β-PaH3 (space group Pm-3n, no. 223) was studied in r2SCAN meta-GGA, where its per-atom electron population of the occupied Pa(6d) states equals 2.6, its occupied Pa 6d band centre relative to E_F equals -4.60 eV, its per-atom electron population of the occupied Pa(5f) states equals 1.8, its occupied Pa 5f band centre relative to E_F equals -1.21 eV, its per-atom electron population of the occupied H(1s) states equals 1.0 and its occupied H 1s band centre relative to E_F equals -5.22 eV.

Within r2SCAN meta-GGA, trigonal Cs2Sn(PO4)2 (space group P-3, no. 147) is found to have a per-atom electron population of the occupied P(3p) states of 1.1, a centroid of the occupied P 3p PDOS (E_VBM = 0) of -4.79 eV, a per-atom electron population of the occupied O(2p) states of 5.1 and a centroid of the occupied O 2p PDOS (E_VBM = 0) of -2.43 eV.

monoclinic VSb2Se4 (space group C2/m, no. 12) was studied in r²SCAN+rVV10 shifted to the HSE06 gap, where its n(589 nm) nearly ⊥ ab equals 3.28, its index of refraction at 589 nm along a principal axis tilted 5° from a equals 3.76 and its b-axis refractive index at 589 nm equals 4.01.

Within r²SCAN+rVV10, trigonal Sr7CaN3 (space group P3m1, no. 156) is found to have a (ρλ)_max (worst transport axis) of 106 ×10⁻¹⁶ Ω m² and a transport spin polarization of 25 %.